Calculated properties

With DFT-r2SCAN, we obtain for PtAu (R-3m) an occupation n_5d per Pt atom of 9.0, a Pt 5d-band center vs. E_F (occupied states) of -2.91 eV, an occupation n_5d per Au atom of 9.7 and an Au 5d-band center vs. E_F (occupied states) of -4.24 eV.